Relaxed structures from a DFT study of these cases:
- an N dangling bond (backed by three Ga) with Se in place of the N near the interface of SiO2 on the polar faces of GaN
- an N dangling bond (backed by three Ga) near the interface of SiO2 on the polar faces of GaN

They can include metastable forms and reference structures, such as a clean host or a free molecule. Learned potentials proposed many of the starting structures, and made any amorphous part.

A periodic cell (Ga79H5N74O73SeSi33, charge +3, net moment 1 μB), relaxed in r2SCAN:
265
Lattice="11.4786 0 0 -0.4415 11.4701 0 0.483 -0.349 25.1699" pbc="T T T"
Se 10.751 9.577 0.013
N 8.428 7.16 0.492
N 2.423 8.781 0.546
N 4.613 11.137 0.646
N 9.422 4.196 0.68
N 6.268 4.881 0.734
N 3.256 5.731 0.727
N 0.175 6.455 0.716
N 5.438 8 0.702
N 1.98 0.469 0.785
N 1.059 3.449 0.814
N 7.699 10.37 0.849
N 10.351 1.217 0.852
N 7.235 1.937 0.884
N 4.154 2.729 0.971
Ga 10.205 7.569 1.242
Ga 8.023 5.404 1.266
Ga 1.922 7.059 1.321
Ga 7.221 8.537 1.328
Ga 4.14 9.352 1.286
Ga 1.26 10.116 1.308
Ga 6.763 0.146 1.413
Ga 3.766 0.91 1.393
Ga 0.625 1.675 1.446
Ga 9.011 2.455 1.415
Ga 2.802 3.99 1.439
Ga 11.171 4.706 1.351
Ga 5.028 6.194 1.389
Ga 5.915 3.193 1.517
Ga 9.412 10.964 1.494
N 10.272 7.77 3.204
N 11.178 4.72 3.308
N 8.088 5.492 3.253
N 5.014 6.256 3.326
N 1.926 7.038 3.29
N 7.219 8.538 3.277
N 4.137 9.327 3.269
N 1.056 10.076 3.25
N 6.783 0.134 3.36
N 3.706 0.897 3.353
N 0.616 1.676 3.376
N 8.987 2.439 3.368
N 5.901 3.195 3.434
N 2.797 3.98 3.372
N 9.445 10.852 3.39
Ga 0.15 6.514 3.905
Ga 8.525 7.258 3.933
Ga 5.449 8.046 3.939
Ga 2.382 8.812 3.938
Ga 10.773 9.541 3.902
Ga 1.935 0.389 3.963
Ga 10.327 1.184 4.01
Ga 7.227 1.913 4.011
Ga 4.119 2.689 4.008
Ga 1.03 3.469 3.984
Ga 9.406 4.24 3.957
Ga 6.346 4.996 3.984
Ga 3.247 5.766 3.966
Ga 7.658 10.316 3.969
Ga 4.578 11.092 3.983
N 1.917 0.388 5.913
N 7.206 1.924 5.947
N 1.021 3.462 5.921
N 9.4 4.246 5.911
N 6.335 5.005 5.932
N 3.255 5.767 5.917
N 0.15 6.524 5.883
N 8.533 7.277 5.895
N 5.459 8.05 5.907
N 2.374 8.833 5.905
N 10.771 9.558 5.865
N 7.666 10.326 5.92
N 4.576 11.101 5.938
N 10.316 1.167 5.956
N 4.108 2.7 5.959
Ga 3.675 0.9 6.55
Ga 8.97 2.455 6.536
Ga 2.773 3.991 6.547
Ga 11.172 4.729 6.525
Ga 1.929 7.041 6.505
Ga 10.294 7.798 6.52
Ga 9.444 10.824 6.529
Ga 6.791 0.138 6.563
Ga 0.618 1.677 6.563
Ga 5.89 3.221 6.558
Ga 8.084 5.508 6.589
Ga 5.019 6.272 6.567
Ga 7.221 8.552 6.566
Ga 4.148 9.319 6.557
Ga 1.031 10.091 6.552
N 6.798 0.145 8.52
N 3.662 0.906 8.505
N 0.628 1.678 8.527
N 8.95 2.457 8.468
N 5.871 3.235 8.512
N 2.737 4.008 8.496
N 11.164 4.719 8.484
N 5.021 6.276 8.542
N 1.949 7.054 8.47
N 10.285 7.805 8.484
N 7.227 8.561 8.534
N 4.164 9.326 8.537
N 1.03 10.108 8.543
N 9.462 10.817 8.485
N 8.059 5.508 8.563
Ga 10.291 1.176 9.018
Ga 0.153 6.521 8.975
Ga 7.193 1.95 9.128
Ga 4.077 2.728 9.051
Ga 9.395 4.218 9.137
Ga 3.262 5.75 9.125
Ga 2.375 8.848 9.072
Ga 4.579 11.148 9.104
Ga 1.927 0.41 9.217
Ga 0.996 3.463 9.189
Ga 6.294 4.988 9.242
Ga 8.535 7.285 9.189
Ga 5.491 8.036 9.191
Ga 10.761 9.551 9.193
Ga 7.702 10.348 9.16
N 10.256 1.191 10.899
N 4 2.777 10.935
N 0.22 6.533 10.888
N 7.143 1.965 11.081
N 9.378 4.212 11.085
N 3.252 5.768 11.116
N 2.412 8.854 11.08
N 7.763 10.372 11.111
N 4.557 11.175 11.081
N 0.921 3.442 11.229
N 8.534 7.264 11.168
N 5.507 8.063 11.217
N 10.804 9.488 11.241
N 1.947 0.412 11.309
N 6.214 4.98 11.292
Ga 1.942 7.056 11.353
Ga 4.192 9.382 11.483
Ga 11.115 4.832 11.647
Ga 6.824 0.168 11.705
Ga 3.774 1.059 11.719
Ga 0.446 1.581 11.716
Ga 8.937 2.415 11.674
Ga 5.736 3.124 11.714
Ga 10.341 7.621 11.701
Ga 9.548 10.916 11.681
Ga 2.734 3.977 11.8
Ga 8.035 5.455 11.775
Ga 7.304 8.619 11.867
Ga 1.08 10.058 11.896
Ga 4.935 6.322 11.959
O 10.693 6.069 13.098
O 10.963 0.301 13.201
O 4.898 2.013 13.169
H 2.816 3.978 13.32
O 8.897 1.926 13.42
O 6.15 11.15 13.403
O 8.213 5.323 13.561
O 1.436 9.516 13.614
O 7.45 8.843 13.669
O 4.521 6.715 13.761
Si 9.793 0.879 14.256
Si 9.631 5.572 14.263
Si 7.074 10.257 14.377
O 8.469 11.062 14.716
Si 4.952 2.36 14.777
O 5.994 3.624 14.872
O 10.165 4.21 14.923
O 3.597 10.375 14.873
Si 2.229 9.547 14.981
Si 3.859 6.548 15.199
O 3.479 2.772 15.308
O 2.804 5.33 15.291
O 9.625 6.785 15.329
O 2.673 7.867 15.356
O 10.511 1.629 15.489
O 5.424 1.081 15.623
O 0.954 3.384 15.678
O 6.098 10.118 15.681
Si 10.85 3.151 15.936
Si 2.466 3.859 15.938
Si 4.749 10.974 15.911
O 7.311 5.827 16.02
H 2.057 7.595 16.063
Si 6.74 4.291 16.166
O 1.394 9.841 16.29
Si 8.475 6.915 16.452
O 4.705 6.721 16.57
O 7.874 3.275 16.678
O 8.135 8.49 16.656
O 10.37 9.96 16.799
O 5.575 4.394 17.297
O 4.163 10.79 17.394
O 10.31 3.344 17.463
O 2.626 4.014 17.505
Si 0.328 9.669 17.503
Si 8.916 9.666 17.473
O 7.944 10.939 17.656
Si 5.204 5.851 17.912
O 9.043 6.442 17.887
Si 8.778 3.176 18.038
O 0.423 8.123 18.042
O 0.746 10.745 18.633
O 6.525 6.375 18.716
O 8.536 1.784 18.793
Si 4.762 -0.115 18.915
Si 2.624 4.811 18.899
O 3.968 5.735 18.932
Si 7.893 0.315 18.965
O 1.33 5.783 19.02
O 9.369 9.256 18.985
O 6.299 0.346 19.087
O 3.853 1.219 19.115
O 8.293 4.321 19.086
Si 8.07 5.926 19.078
Si 0.875 7.297 19.395
O 2.193 8.061 19.903
O 3.886 10.13 19.886
O 2.664 3.627 19.971
Si 1.103 -0.214 20.19
Si 3.063 2.085 20.252
O 8.023 11.065 20.307
O 1.648 1.288 20.425
Si 9.333 10.13 20.365
O 8.537 6.585 20.465
O 11.154 7.215 20.508
O 10.586 11.124 20.605
Si 2.805 9.291 20.764
O 1.559 10.277 21.107
Si 9.714 7.379 21.244
O 4.066 2.242 21.51
O 9.348 8.945 21.453
O 3.373 8.635 22.113
O 5.302 0.085 22.368
Si 4.847 1.575 22.742
O 9.659 6.792 22.787
O 6.069 2.342 23.496
O 5.014 4.684 23.467
O 11.1 4.661 23.521
O 1.411 7.605 23.496
O 5.608 9.005 23.493
O 1.156 0.715 23.578
O 9.896 2.267 23.569
O 8.421 4.48 23.639
O 2.368 4.95 23.581
O 6.925 6.579 23.617
Si 2.751 8.49 23.635
O 7.74 -0.244 23.786
O 2.522 10.135 23.828
O 9.807 10.664 23.762
Ga 5.524 10.763 23.822
O 3.664 1.291 23.884
Ga 6.644 4.062 23.94
Ga 0.852 5.912 23.912
O 4.145 7.039 23.858
Si 8.508 7.007 23.906
O 8.252 8.606 23.863
Si 9.853 3.805 24.022
Ga 10.918 0.889 24.055
Si 3.78 5.4 24.113
Si 5.725 7.585 24.116
Si 2.525 0.177 24.173
Si 8.348 10.144 24.252
H 7.675 1.551 25.028
H 1.594 3.11 24.96
H 4.678 2.374 25.123

A periodic cell (Ga79H5N74O73SeSi33, charge +3, net moment 1 μB), relaxed in r2SCAN:
265
Lattice="11.4786 0 0 -0.4415 11.4701 0 0.483 -0.349 25.1699" pbc="T T T"
N 8.439 7.217 0.458
N 2.527 8.81 0.566
N 9.444 4.219 0.658
N 6.288 4.886 0.727
N 3.261 5.705 0.716
N 0.208 6.446 0.717
N 5.464 8.006 0.749
N 4.634 11.168 0.719
N 1.984 0.465 0.768
N 10.385 1.214 0.835
N 1.069 3.445 0.814
N 7.266 1.942 0.887
N 7.735 10.348 0.866
N 4.169 2.719 0.987
Ga 10.271 7.655 1.142
Ga 1.238 10.088 1.232
Ga 8.046 5.435 1.258
Ga 1.97 7.07 1.323
Ga 9.034 2.493 1.411
Ga 11.187 4.71 1.373
Ga 5.038 6.175 1.409
Ga 7.243 8.526 1.385
Ga 4.185 9.379 1.373
Ga 6.774 0.169 1.46
Ga 3.759 0.912 1.45
Ga 0.652 1.674 1.463
Ga 5.932 3.198 1.529
Ga 2.813 3.976 1.462
Ga 9.294 11.111 1.57
N 10.288 7.807 3.13
N 8.103 5.508 3.237
N 1.053 10.077 3.192
N 11.192 4.73 3.308
N 5.023 6.26 3.33
N 1.945 7.05 3.272
N 7.228 8.545 3.306
N 4.159 9.338 3.314
N 6.803 0.142 3.385
N 3.711 0.901 3.384
N 0.629 1.683 3.379
N 9.006 2.45 3.357
N 5.915 3.202 3.437
N 2.808 3.985 3.379
N 9.452 10.867 3.405
Ga 0.159 6.536 3.89
Ga 8.556 7.269 3.932
Ga 2.384 8.827 3.944
Ga 10.792 9.547 3.904
Ga 1.937 0.382 3.977
Ga 10.348 1.212 4.046
Ga 7.245 1.93 4.035
Ga 4.13 2.7 4.038
Ga 1.043 3.479 4.007
Ga 9.418 4.256 3.968
Ga 6.361 5.005 4.001
Ga 3.255 5.772 3.986
Ga 5.458 8.042 3.984
Ga 7.659 10.315 4.021
Ga 4.591 11.105 4.03
N 1.919 0.388 5.915
N 1.028 3.471 5.927
N 9.407 4.255 5.907
N 6.342 5.015 5.936
N 3.26 5.776 5.916
N 0.154 6.538 5.855
N 8.549 7.287 5.885
N 5.464 8.054 5.929
N 2.377 8.846 5.894
N 10.78 9.568 5.856
N 7.674 10.332 5.944
N 10.322 1.177 5.967
N 7.216 1.932 5.955
N 4.113 2.71 5.971
N 4.584 11.108 5.964
Ga 11.181 4.747 6.539
Ga 1.932 7.053 6.516
Ga 10.308 7.806 6.538
Ga 6.797 0.148 6.599
Ga 3.677 0.908 6.576
Ga 0.629 1.685 6.588
Ga 8.976 2.469 6.561
Ga 5.897 3.23 6.58
Ga 2.778 4.006 6.578
Ga 8.093 5.52 6.603
Ga 5.018 6.275 6.603
Ga 7.23 8.551 6.594
Ga 4.144 9.321 6.594
Ga 1.04 10.091 6.585
Ga 9.457 10.829 6.555
N 1.952 7.063 8.447
N 6.798 0.15 8.539
N 3.662 0.915 8.516
N 0.631 1.683 8.533
N 8.952 2.467 8.478
N 5.875 3.239 8.517
N 2.738 4.025 8.51
N 11.169 4.733 8.481
N 10.294 7.811 8.487
N 7.231 8.564 8.547
N 9.465 10.823 8.495
N 8.062 5.518 8.562
N 5.014 6.279 8.557
N 4.154 9.325 8.558
N 1.037 10.106 8.556
Ga 10.295 1.184 9.036
Ga 0.183 6.535 9.018
Ga 4.075 2.742 9.07
Ga 4.573 11.149 9.13
Ga 1.929 0.412 9.243
Ga 7.194 1.958 9.152
Ga 0.998 3.474 9.207
Ga 9.403 4.232 9.15
Ga 3.236 5.783 9.188
Ga 8.545 7.29 9.209
Ga 5.489 8.037 9.218
Ga 2.362 8.819 9.15
Ga 10.768 9.555 9.218
Ga 7.705 10.351 9.184
Ga 6.292 4.994 9.257
N 10.25 1.199 10.909
N 4.004 2.78 10.947
N 0.24 6.538 10.896
N 7.142 1.968 11.095
N 9.379 4.219 11.089
N 3.24 5.78 11.126
N 2.399 8.845 11.116
N 7.762 10.377 11.128
N 4.557 11.177 11.098
N 0.917 3.447 11.229
N 8.537 7.273 11.178
N 5.505 8.062 11.235
N 10.8 9.502 11.248
N 1.942 0.427 11.302
N 6.228 4.972 11.275
Ga 4.171 9.376 11.488
Ga 11.121 4.854 11.643
Ga 6.819 0.171 11.719
Ga 3.768 1.065 11.736
Ga 0.443 1.592 11.732
Ga 8.936 2.427 11.687
Ga 5.735 3.128 11.729
Ga 10.361 7.617 11.7
Ga 9.55 10.925 11.7
Ga 2.735 4 11.803
Ga 8.036 5.461 11.78
Ga 1.913 7.034 11.76
Ga 7.299 8.62 11.885
Ga 1.088 10.065 11.903
Ga 4.932 6.292 11.959
O 10.663 6.067 13.101
O 10.962 0.347 13.211
O 4.879 2.007 13.186
H 2.785 3.928 13.324
O 8.89 1.954 13.436
O 6.162 11.192 13.429
O 8.187 5.315 13.569
O 7.44 8.867 13.685
O 1.337 9.754 13.687
O 4.713 6.49 13.802
H 2.176 7.498 14.058
Si 9.791 0.91 14.268
Si 9.604 5.583 14.265
Si 7.08 10.284 14.393
O 8.483 11.078 14.726
Si 4.928 2.37 14.792
O 2.718 7.862 14.833
O 5.973 3.633 14.861
O 3.595 10.395 14.91
O 10.13 4.234 14.953
Si 2.232 9.549 14.973
Si 3.864 6.547 15.15
O 3.456 2.784 15.328
O 2.793 5.345 15.278
O 9.589 6.812 15.316
O 10.484 1.654 15.519
O 5.399 1.103 15.664
O 0.923 3.408 15.691
O 6.111 10.156 15.703
Si 2.44 3.887 15.93
Si 4.747 10.987 15.932
Si 10.821 3.179 15.958
O 7.239 5.92 15.994
Si 6.683 4.375 16.131
Si 8.435 6.975 16.424
O 1.495 9.65 16.369
O 4.589 6.854 16.573
O 8.152 8.562 16.638
O 7.819 3.385 16.692
O 10.426 9.981 16.821
O 5.486 4.502 17.229
O 4.175 10.756 17.418
O 10.26 3.377 17.484
O 2.581 4.039 17.503
Si 0.366 9.597 17.525
Si 8.952 9.716 17.462
O 8.002 11.009 17.658
Si 5.119 5.946 17.879
O 8.971 6.489 17.87
Si 8.719 3.249 18.043
O 0.293 8.079 18.119
O 6.448 6.441 18.7
O 0.805 10.683 18.657
O 8.44 1.859 18.796
Si 4.764 -0.158 18.931
Si 2.59 4.816 18.901
O 3.907 5.778 18.926
Si 7.894 0.355 18.962
O 9.347 9.288 18.992
O 6.304 0.278 19.122
O 3.881 1.198 19.107
O 8.238 4.388 19.107
O 1.268 5.736 19.103
Si 7.992 5.989 19.057
Si 0.816 7.259 19.422
O 2.142 8.043 19.886
O 3.854 10.108 19.93
O 2.685 3.613 19.958
Si 1.132 -0.238 20.193
Si 3.096 2.077 20.229
O 8.053 11.142 20.316
O 1.701 1.255 20.44
O 8.461 6.667 20.446
Si 9.338 10.177 20.355
O 11.122 7.204 20.583
O 10.61 11.145 20.601
Si 2.757 9.245 20.768
Si 9.651 7.426 21.227
O 1.532 10.239 21.161
O 4.122 2.253 21.476
O 9.331 9.001 21.465
O 3.273 8.504 22.104
O 5.279 0.079 22.412
Si 4.86 1.596 22.729
O 9.571 6.859 22.786
O 6.113 2.304 23.496
O 4.987 4.591 23.468
O 11.063 4.709 23.468
O 2.362 5.038 23.495
O 1.172 0.653 23.553
O 9.949 2.267 23.573
O 8.409 4.458 23.623
O 6.855 6.59 23.61
Si 3.152 8.612 23.738
O 7.671 -0.278 23.826
O 1.442 7.786 23.799
O 7.989 8.645 23.837
O 5.082 9.02 23.752
O 2.73 10.226 23.824
O 3.648 1.39 23.869
Ga 6.646 4.027 23.942
O 4.16 6.968 23.878
Si 8.437 7.063 23.902
O 9.803 10.623 23.879
Ga 5.457 10.834 23.919
Ga 10.932 0.844 24.022
Si 9.852 3.81 24.001
Ga 0.846 5.867 23.969
Si 3.783 5.349 24.111
Si 2.569 0.218 24.163
Si 5.7 7.587 24.198
Si 8.331 10.156 24.266
Se 0.121 8.926 24.469
H 7.689 1.547 25.033
H 1.602 3.082 24.961
H 4.668 2.348 25.138

A periodic cell (Ga79H5N74O73SeSi33, charge +4), relaxed in r2SCAN:
265
Lattice="11.4786 0 0 -0.4415 11.4701 0 0.483 -0.349 25.1699" pbc="T T T"
N 8.44 7.217 0.465
N 2.526 8.811 0.577
N 9.446 4.22 0.672
N 6.289 4.888 0.738
N 3.261 5.709 0.725
N 0.209 6.449 0.725
N 4.634 11.17 0.723
N 1.984 0.466 0.777
N 10.387 1.214 0.844
N 1.071 3.446 0.825
N 5.464 8.007 0.755
N 7.267 1.942 0.897
N 7.734 10.346 0.875
N 4.171 2.72 0.998
Ga 10.271 7.659 1.139
Ga 1.236 10.089 1.231
Ga 8.047 5.436 1.258
Ga 1.97 7.072 1.324
Ga 9.037 2.491 1.414
Ga 11.189 4.712 1.375
Ga 5.038 6.178 1.411
Ga 7.242 8.525 1.384
Ga 4.185 9.381 1.372
Ga 6.775 0.168 1.458
Ga 3.759 0.911 1.451
Ga 0.653 1.674 1.466
Ga 5.934 3.2 1.533
Ga 2.815 3.978 1.463
Ga 9.298 11.106 1.568
N 10.29 7.806 3.14
N 8.105 5.507 3.248
N 1.054 10.077 3.201
N 11.194 4.729 3.319
N 5.024 6.26 3.34
N 1.946 7.049 3.284
N 7.23 8.543 3.313
N 4.16 9.338 3.322
N 6.804 0.141 3.391
N 3.712 0.901 3.393
N 0.631 1.683 3.39
N 9.007 2.449 3.367
N 5.916 3.201 3.448
N 2.81 3.984 3.389
N 9.454 10.865 3.411
Ga 0.16 6.536 3.889
Ga 8.559 7.269 3.931
Ga 2.385 8.827 3.943
Ga 10.793 9.546 3.905
Ga 1.939 0.379 3.978
Ga 10.349 1.209 4.045
Ga 7.247 1.926 4.034
Ga 4.131 2.697 4.037
Ga 1.046 3.477 4.008
Ga 9.421 4.254 3.968
Ga 6.363 5.005 4
Ga 3.256 5.771 3.986
Ga 5.459 8.042 3.983
Ga 7.66 10.314 4.018
Ga 4.592 11.103 4.029
N 1.92 0.385 5.926
N 1.032 3.469 5.941
N 9.41 4.254 5.918
N 6.343 5.013 5.946
N 3.262 5.773 5.93
N 0.156 6.536 5.868
N 8.551 7.286 5.894
N 5.465 8.053 5.938
N 2.377 8.844 5.905
N 10.783 9.566 5.866
N 7.675 10.331 5.949
N 10.324 1.174 5.975
N 7.217 1.929 5.963
N 4.114 2.707 5.981
N 4.584 11.106 5.971
Ga 11.184 4.745 6.539
Ga 1.933 7.053 6.515
Ga 10.308 7.806 6.541
Ga 6.797 0.144 6.599
Ga 3.678 0.903 6.579
Ga 0.63 1.681 6.591
Ga 8.979 2.466 6.56
Ga 5.899 3.227 6.578
Ga 2.784 4.001 6.578
Ga 8.095 5.52 6.604
Ga 5.021 6.276 6.603
Ga 7.23 8.551 6.594
Ga 4.144 9.32 6.597
Ga 1.04 10.09 6.593
Ga 9.457 10.827 6.556
N 6.796 0.145 8.545
N 3.66 0.911 8.527
N 0.632 1.679 8.544
N 8.952 2.464 8.482
N 5.87 3.236 8.522
N 2.736 4.021 8.531
N 11.169 4.729 8.494
N 1.949 7.06 8.46
N 10.292 7.81 8.499
N 9.467 10.819 8.501
N 8.061 5.517 8.568
N 5.012 6.278 8.568
N 7.228 8.561 8.553
N 4.152 9.32 8.566
N 1.039 10.102 8.571
Ga 10.295 1.178 9.043
Ga 0.179 6.531 9.021
Ga 4.081 2.727 9.075
Ga 4.571 11.139 9.142
Ga 7.194 1.952 9.151
Ga 0.993 3.461 9.215
Ga 9.399 4.227 9.154
Ga 3.238 5.782 9.179
Ga 8.542 7.289 9.217
Ga 5.487 8.039 9.233
Ga 2.363 8.816 9.166
Ga 10.77 9.554 9.236
Ga 7.707 10.347 9.189
Ga 1.929 0.407 9.264
Ga 6.293 4.988 9.263
N 10.245 1.2 10.914
N 0.236 6.545 10.898
N 3.989 2.783 10.961
N 7.137 1.969 11.091
N 9.378 4.218 11.091
N 3.234 5.793 11.139
N 2.4 8.83 11.129
N 7.759 10.375 11.132
N 4.547 11.175 11.107
N 8.531 7.277 11.184
N 5.5 8.066 11.243
N 1.938 0.427 11.316
N 0.903 3.447 11.266
N 6.226 4.968 11.272
N 10.798 9.503 11.26
Ga 4.165 9.377 11.533
Ga 6.811 0.176 11.719
Ga 8.929 2.428 11.697
Ga 11.108 4.87 11.664
Ga 10.354 7.626 11.723
Ga 9.542 10.925 11.716
Ga 3.763 1.058 11.77
Ga 0.428 1.572 11.774
Ga 5.738 3.132 11.753
Ga 2.734 4.012 11.771
Ga 8.027 5.469 11.79
Ga 1.908 7.043 11.762
Ga 7.288 8.624 11.903
Ga 1.088 10.062 11.949
Ga 4.947 6.3 11.992
O 10.637 6.087 13.093
O 10.956 0.358 13.212
O 4.902 2.02 13.18
H 2.757 4.026 13.322
H 1.671 6.962 13.302
O 8.881 1.952 13.437
O 6.159 11.192 13.419
O 8.186 5.309 13.568
O 7.416 8.877 13.695
O 1.35 9.733 13.69
O 4.756 6.432 13.8
Si 9.781 0.915 14.284
Si 9.597 5.591 14.281
Si 7.059 10.293 14.415
O 8.473 11.081 14.72
Si 4.94 2.404 14.796
O 5.997 3.651 14.853
O 10.145 4.237 14.931
O 2.978 8.008 14.908
O 3.527 10.561 14.877
Si 2.296 9.488 14.961
Si 3.833 6.646 15.114
O 3.452 2.854 15.249
O 2.747 5.403 15.182
O 9.587 6.822 15.317
O 10.489 1.665 15.515
O 5.404 1.155 15.686
O 0.932 3.419 15.668
O 6.064 10.187 15.696
Si 2.435 3.953 15.874
Si 4.696 11.033 15.92
Si 10.834 3.19 15.955
O 7.264 5.904 16.001
Si 6.709 4.359 16.144
O 1.488 9.646 16.331
Si 8.437 6.978 16.438
O 4.619 6.743 16.555
O 8.143 8.565 16.629
O 7.865 3.368 16.665
O 10.424 9.976 16.82
O 5.546 4.44 17.277
O 2.616 4.13 17.439
O 4.153 10.774 17.41
O 10.287 3.386 17.48
Si 0.385 9.595 17.494
Si 8.956 9.709 17.464
O 8.009 11.005 17.649
Si 5.144 5.899 17.879
O 8.988 6.502 17.879
Si 8.743 3.241 18.035
O 0.296 8.085 18.115
O 0.815 10.681 18.637
O 6.466 6.425 18.699
O 8.462 1.852 18.785
Si 4.771 -0.163 18.927
Si 2.601 4.834 18.88
O 3.937 5.763 18.944
Si 7.902 0.351 18.953
O 9.335 9.27 18.992
O 6.312 0.277 19.106
O 3.892 1.192 19.119
O 8.26 4.381 19.093
O 1.278 5.744 19.096
Si 8.008 5.982 19.06
Si 0.821 7.267 19.414
O 2.672 3.593 19.893
O 2.151 8.041 19.885
O 3.874 10.1 19.927
Si 1.136 -0.247 20.171
Si 3.088 2.071 20.22
Si 9.337 10.167 20.35
O 8.057 11.139 20.31
O 1.693 1.252 20.43
O 8.474 6.648 20.456
O 11.132 7.207 20.584
O 10.616 11.127 20.589
Si 2.767 9.245 20.758
O 1.546 10.245 21.148
Si 9.66 7.424 21.227
O 4.09 2.273 21.487
O 9.328 8.997 21.468
O 3.275 8.509 22.104
O 5.27 0.094 22.409
Si 4.846 1.61 22.728
O 9.582 6.862 22.794
O 6.104 2.311 23.5
O 4.988 4.598 23.479
O 11.069 4.701 23.482
O 2.361 5.04 23.505
O 1.169 0.657 23.565
O 9.933 2.264 23.593
O 8.411 4.47 23.642
O 6.855 6.588 23.616
Si 3.154 8.615 23.733
O 7.671 -0.277 23.838
O 1.443 7.788 23.807
O 7.985 8.641 23.848
O 5.082 9.026 23.76
O 2.728 10.227 23.834
O 3.647 1.394 23.882
Ga 6.646 4.032 23.941
O 4.159 6.975 23.886
Si 8.439 7.058 23.9
O 9.804 10.618 23.898
Ga 5.454 10.843 23.91
Ga 10.928 0.844 24.021
Si 9.852 3.81 24.01
Ga 0.844 5.872 23.968
Si 3.782 5.356 24.116
Si 2.569 0.22 24.167
Si 5.704 7.592 24.199
Si 8.328 10.153 24.27
Se 0.121 8.93 24.468
H 7.692 1.549 25.042
H 1.603 3.083 24.971
H 4.675 2.349 25.148
